First-principles data

## HfN (P63/mmc), neutral missing Hf atom, 36-atom cell, N-rich
GGA-PBEsol results
formation energy: 0.17 eV

## Rb2NaIrCl6 (I4/m), neutral Cl vacancy (6-fold site), 30-atom cell, from the pure elements
DFT-LDA results
formation energy: 3.77 eV

## CrRh4Ga3 (R-3m), neutral Rh-on-Ga antisite (8-fold site), 32-atom cell, from the pure elements
PET-OMat-S (machine-learned potential) results
formation energy: 2.14 eV

## RbScTe2 (P63/mmc), neutral Sc vacancy, 32-atom cell, from the pure elements
MACE-MPA-0 (machine-learned potential) results
formation energy: 5.18 eV